DFT results

NiZnSn2(10-10) surface (No. 164), thickness t = 7.2 Å by GGA-PBE => density of states within about 0.2 eV of the Fermi level 0.651 states/eV per atom
orthorhombic PtSi(010) surface (No. 62), thickness t = 7.3 Å by GGA-PBE => density of states within about 0.2 eV of the Fermi level 0.385 states/eV per atom
ThCr2Si2-type BaPd2As2(100) surface, thickness t = 4.5 Å by LDA => density of states within about 0.2 eV of the Fermi level 0.538 states/eV per atom
InAuCuSb(11-20) surface (No. 156), thickness t = 4.3 Å by GGA-PBE => density of states within about 0.2 eV of the Fermi level 0.682 states/eV per atom
CuSe (No. 129) by LDA (VWN) => density of states within about 0.2 eV of the Fermi level 0.667 states/eV per atom, mean Fermi velocity 4.831 10⁵ m/s
GaP, (0001) thin film, ca. 13 Å thick, outermost gallium exchanged for indium by revPBE => density of states within about 0.2 eV of the Fermi level 0.558 states/eV per atom
HfTiGe2Si2(100) surface (No. 5), thickness t = 8.8 Å by RPBE => density of states within about 0.2 eV of the Fermi level 0.484 states/eV per atom
B20 NiSi by LDA => density of states within about 0.2 eV of the Fermi level 0.324 states/eV per atom
PdNiSi2 (P21/m) by GGA-PBEsol => density of states within about 0.2 eV of the Fermi level 0.323 states/eV per atom
Ni2Cu3(10-11) surface (No. 166), thickness t = 8.7 Å by GGA-PBE => density of states within about 0.2 eV of the Fermi level 0.868 states/eV per atom, spin polarisation near the Fermi level -41.17 %, largest spin moment on one atom 0.574 μB
TlPb(11-20) surface (No. 166), thickness t = 5.1 Å by LDA => density of states within about 0.2 eV of the Fermi level 0.544 states/eV per atom
B27 FeB(001) surface, thickness t = 5.9 Å by r²SCAN => density of states within about 0.2 eV of the Fermi level 0.397 states/eV per atom, spin polarisation near the Fermi level -17.20 %, largest spin moment on one atom 2.546 μB
AgCuNiSn (Pmn21), (100) surface, 4.3 Å film by GGA-PBEsol => density of states within about 0.2 eV of the Fermi level 0.638 states/eV per atom
LiBC5 (Amm2) by PBEsol+D3(BJ) => density of states within about 0.2 eV of the Fermi level 0.022 states/eV per atom
Al3Ni(111) surface (No. 221), thickness t = 8.9 Å by GGA-PBE (remark: doubtful) => density of states within about 0.2 eV of the Fermi level 0.457 states/eV per atom
Ti3CN2(010) surface (No. 65), thickness t = 6.4 Å by GGA-PBEsol => density of states within about 0.2 eV of the Fermi level 0.268 states/eV per atom
rutile VO2 (P42/mnm), (100) surface, 4.6 Å film by GGA-PBE => density of states within about 0.2 eV of the Fermi level 0.419 states/eV per atom, spin polarisation near the Fermi level 99.64 %, largest spin moment on one atom 0.786 μB
PdMg3 (No. 221) by GGA-PBE => density of states within about 0.2 eV of the Fermi level 0.322 states/eV per atom
Cr2GaC MAX phase(10-10) surface, thickness t = 4.9 Å by GGA-PBEsol => density of states within about 0.2 eV of the Fermi level 0.955 states/eV per atom, spin polarisation near the Fermi level 20.93 %, largest spin moment on one atom 0.732 μB
fluorite-type Al2Cu(110) surface, thickness t = 10.1 Å by rev-vdW-DF2 => density of states within about 0.2 eV of the Fermi level 0.337 states/eV per atom
Mo2ReS3Se3 (Cm) by r2SCAN+D3(BJ) => density of states within about 0.2 eV of the Fermi level 0.526 states/eV per atom
NbSe2 (No. 194), nanosheet, 1 ML by PBE+D3(BJ) => density of states within about 0.2 eV of the Fermi level 0.692 states/eV per atom
rock-salt ScS(110) surface, thickness t = 7.3 Å by r²SCAN => density of states within about 0.2 eV of the Fermi level 0.548 states/eV per atom
MoPBr (No. 160) by GGA-PBE => density of states within about 0.2 eV of the Fermi level 0.174 states/eV per atom, mean Fermi velocity 3.093 10⁵ m/s